DFT results

Tl2Pb2Se3 (C2/m), (110) slab, d_slab = 4.1 Å by HSE06 hybrid DFT -> surface energy 0.20 J/m2
LaScPd2 (P4/mmm), (110) surface, 4.8 Å film by GGA-PBEsol -> density of states within about 0.2 eV of the Fermi level 0.763 states/eV per atom